Calculated properties

r²SCAN gives Pd9La2Sr (R-3m) a hyperbolic window width of 0.00 eV and a mean imaginary part of the interband dielectric function from 800 to 2500 nm of 34.

r2SCAN+U gives Mg2FeTaO6 (P21/m) a ⟨V_Bader⟩(Mg) of 5.0 Å³, a ⟨V_Bader⟩(Fe) of 7.5 Å³, a ⟨V_Bader⟩(Ta) of 8.8 Å³ and a ⟨V_Bader⟩(O) of 12.9 Å³.